Compound, Symmetry, System, Functional, Remark, Result, experiment
Au3BiSb2Sn6, C2/m, -0.75% uniaxial strain along [001], r²SCAN, -, DOS near E_F (about ±0.4 eV) 0.433 states/eV per atom, -
MgTe3Zn2, P31m, -, evGW@r2SCAN, -, calculated band gap 2.85 eV, -
Ti3W4, R3m, -, r²SCAN, -, "crystallographic density D_x 13.04 g/cm³; mean nearest-neighbour (NN) spacing 2.662 Å; a-axis lattice constant 4.506 Å; lattice constant c 19.11 Å; ⟨d_NN⟩ (Ti site, 8-fold coordination) 2.765 Å", -
I6InNa2Y, R3, -, DD-r2SCANH, -, calculated band gap 4.21 eV, -
Ag2O6PV, C2/m, at 2 GPa, r2SCAN-L, -, calculated minimum vertical band gap 1.897 eV, -
Ga2In2S3Se, P3m1, -, DFT-LDA, -, electron effective mass m* 0.15 m0, -
Al2AsIn3Sb4, R3m, -, GGA-PBEsol, -, G_Hill 24.10 GPa; Young's modulus (Voigt–Reuss–Hill average) 62.09 GPa; second-order elastic constant C11 85.14 GPa; second-order elastic constant C12 33.25 GPa; second-order elastic constant C13 27.64 GPa; second-order elastic constant C33 92.30 GPa, -
CNbTa, P31m, -, HSE, -, DOS near E_F (about ±0.2 eV) 0.289 states/eV per atom, -
Nb, -, -0.75% uniaxial strain along [001], r²SCAN, -, crystallographic density D_x 8.588 g/cm³; mean nearest-neighbour (NN) spacing 2.858 Å; min. Nb–1NN distance 2.858 Å; distance from niobium to the furthest atom in its first coordination sphere 2.858 Å; mean lateral strain ε_lat 0.268 %, "unstrained Nb (bcc, Im-3m): density 8.6 g/cm³ (293 K)"
Hf3Rh2Cu, P4/mmm, on the lattice of Hf3Co2Cu, GGA-PBEsol, -, calculated band gap 0.00 eV, -
Al2SSe, Cm, -, r2SCAN+D3(BJ), -, hole effective mass m_h* harmonically averaged over directions 0.513 m0, -
FIO2, Cc, "+3% biaxial strain in the (010) plane, other dimensions held", HSE06+D3(BJ), doubtful: it relaxed to a cell whose proportions differ from the given one's by over 8%, wavenumber of the lowest-lying optical phonon at the Brillouin zone centre (negative if imaginary) 76.83 cm⁻¹, -